{"formula": "hexagonal Sc₄AuC₂Bi", "sg": "P6̄m2", "xc": "r2SCAN", "magnetic moment [Bohr magnetons per atom]": 0.09}
{"formula": "trigonal Cs₂U(PO₄)₂", "sg": "P3̄m1", "xc": "r²SCAN+U", "magnetic moment [Bohr magnetons per atom]": 0.15}
{"formula": "monoclinic KPbCuBr₅", "sg": "C2/c", "xc": "r²SCAN+U+rVV10", "magnetic moment [Bohr magnetons per atom]": 0.00}
{"formula": "tetragonal VMn₄Al₃", "sg": "P4/mmm", "xc": "r2SCAN", "magnetic moment [Bohr magnetons per atom]": 1.37}